DFT results

ωB97M-V//ωB97X-D3(BJ) run on reactant complex of the gas-phase oxidative addition Rh(acac) + HF → RhH(acac)F, triplet; acac: acetylacetonate (remark: not checked against measurements; a ground state's spin is unsure) finished: H_rel (298 K, separated reactants as zero) = -48.1 kJ/mol